Computed values

Within PBE+rVV10L, a neutral C vacancy in Ti4InAlC2 (P-6m2) (32-atom cell) is found to have a density of states within about 0.4 eV of the Fermi level of 0.465 states/eV per atom. Pt substituting for Ni (site 1 of 2) in BaHfNi4Al6 (P6/mmm) (1 in 12) was studied in GGA-PBE, where its density of states within about 0.4 eV of the Fermi level equals 0.583 states/eV per atom. CoPtSi4 (R-3m, no. 166) was studied in GGA-PBEsol, where its density of states within about 0.4 eV of the Fermi level equals 0.207 states/eV per atom. Within GGA-PBE, the Sn_{Sb} defect (site 1 of 2) in Ga3AsSb2 (P3m1, no. 156) (1-in-8 replacement) is found to have a density of states within about 0.4 eV of the Fermi level of 0.134 states/eV per atom. Within r²SCAN, Nb2ZrTiO8 (I4/mmm, no. 139) (remark: doubtful) is found to have a density of states within about 0.4 eV of the Fermi level of 0.555 states/eV per atom and a spin polarisation near the Fermi level of 18.80 %. Within GGA-PBEsol, Si substituting for Sb (site 2 of 2) in In4PAsSb2 (Cm) (under +3% of biaxial strain in the (001) plane (on the ordered crystal's own axes), 25% Si) is found to have a density of states within about 0.4 eV of the Fermi level of 0.175 states/eV per atom. Within GGA-PBEsol, Nb3Co3Ge2Si (P-62m, no. 189) (remark: doubtful: the average over energy may be far from the value at the Fermi level itself, and can even change the other way) is found to have a density of states within about 0.4 eV of the Fermi level of 0.842 states/eV per atom. Within r²SCAN, the Ga_{Si} defect (site 2 of 2) in WSiC2 (P3m1, no. 156) (1-in-8 replacement) is found to have a density of states within about 0.4 eV of the Fermi level of 0.330 states/eV per atom.